{"formula": "NbWTi2O8", "sg": "Cm", "xc": "PET-MAD-S 1.6 (machine-learned potential)", "wavenumber of the lowest-lying optical phonon at the Brillouin zone centre (negative if imaginary) [cm-1]": 106.0}
{"formula": "PtHgPb", "sg": "Imma", "xc": "PET-OMat-S (machine-learned potential)", "remark": "without LO-TO splitting", "maximum zone-center phonon frequency (no LO-TO splitting) [cm-1]": 164}
{"formula": "LiSbS2", "sg": "R-3m", "case": "uniaxially strained by +2% along [11-20]", "xc": "PBEsol+D3", "atomic volume [Å3/atom]": 20}
{"formula": "Ti2InC", "sg": "P63/mmc", "case": "+1.5% isotropic strain within the (11-20) plane", "xc": "PET-OMAD-S (machine-learned potential)", "strain-induced change in total energy [meV per atom]": 5.530, "mean in-plane stress (negative in compression) [GPa]": 3.921}
{"formula": "Ga2LuAlO6", "sg": "R3", "xc": "DFT-PBEsol", "calculated minimum direct band gap [eV]": 3.722}
{"formula": "beta-yttrium pyrosilicate", "xc": "TPSS", "remark": "doubtful: it includes the strain energy of another functional's geometry", "ΔE_f [eV/atom]": -3.3}
{"formula": "CuAl3", "sg": "I4/mmm", "xc": "EAM (force field)", "atomic volume [Å3/atom]": 16}
{"formula": "NaMgAs", "sg": "P4/nmm", "case": "-2.4% isotropic strain within the (001) plane", "xc": "SevenNet-0+D3(BJ) (machine-learned potential)", "strain-induced change in total energy [meV per atom]": 5.027, "mean in-plane stress (negative in compression) [GPa]": -1.643}
{"formula": "PdCo2GeSi2", "sg": "P4mm", "case": "under an applied pressure of 4 GPa", "xc": "DFT-r2SCAN", "largest single-site spin moment (m_max) [μ_B]": 0.964}
{"formula": "TaW2N3", "sg": "R32", "case": "+3% biaxial strain in the (0001) plane", "xc": "DFT-PBEsol", "calculated band gap E_g [eV]": 0.0}
{"formula": "MnFe2Co", "sg": "P2/m", "case": "-2% isotropic strain within the (001) plane", "xc": "PET-OMat-S (machine-learned potential)", "atomic volume [Å3/atom]": 11}
{"formula": "Sc2InN3", "sg": "P-3m1", "xc": "PET-MAD-S 1.6 (machine-learned potential)", "wavenumber of the lowest-lying optical phonon at the Brillouin zone centre (negative if imaginary) [cm-1]": 134.3}